According to BEEF-vdW, Sc substituting for Y in YCu2Ga2 [I4/mmm] (1 in 5) has a density of states within about 0.4 eV of the Fermi level of 0.499 states/eV per atom.